low-density a-InGaZnO$_{4}$ (ρ = 5.53 g/cm³), O atom (neighbours Zn at 2.00 Å (which has 4 O), Zn at 2.00 Å (4 O), Zn at 2.06 Å (4 O), Zn at 2.15 Å (4 O), Zn at 2.31 Å (4 O)), melt-quench model no. 4, without defects, 1 eV smearing, energy calibration from the experimental ZnO peak position by LAK with a full core hole on r2SCAN geometries (remark: not checked against measurements; a learned potential made the glass) → peak absorption cross section at the oxygen K edge (1st peak out of 3) 1.26 Mb, σ$_{peak}$ (O K-edge, 2nd of 3 peaks) 0.99 Mb, σ$_{peak}$ (O K-edge XAS, peak 3 of 3) 0.65 Mb